Task: estimate the DFT (r2SCAN) result for YAgS2 (P212121).
Answer: calculated smallest direct gap 1.94 eV

Q: What does DFT (r2SCAN) give for V2OsBe (Ama2)?
A: The heat of formation is -0.3 eV atom⁻¹.

Q: What does DFT (r2SCAN) give for NiCoSe2 (P-3m1) (NSP calculation)?
A: The mean atomic volume is 15 Å3/atom.

Q: What does DFT (r2SCAN) give for CrNiB (Pnma) (no spin)?
A: The bulk elastic modulus is 298 GPa.

Task: estimate the DFT-PBE result for half-Heusler lithium zinc arsenide (F-43m).
Answer: heat of formation -0.5 eV atom⁻¹

Q: What does r²SCAN+U give for sodium trifluoromanganate (Pnma)?
A: The net magnetization is 0.0 μB per atom.

Q: What does r²SCAN+U give for VReBr6 (P-31m)?
A: The calculated electronic band gap is 1.0 eV.

Task: estimate the DFT (r2SCAN) result for YCd2 (P6/mmm).
Answer: rigidity modulus 37 GPa and Young's modulus E 93 GPa